DFT results

Compound, Space group, Functional, Field gradient Vzz (Cs) [×10²¹ V/m²], Field gradient's asymmetry (Cs), Quadrupole coupling size (Cs) [MHz], Highest NQR line (Cs) [MHz], Field gradient Vzz (H) [×10²¹ V/m²], Field gradient's asymmetry (H)
triclinic CsIrHF6, P1, DFT (r2SCAN), -2.30, 0.82, 0.190, 0.038, 1.06, 0.07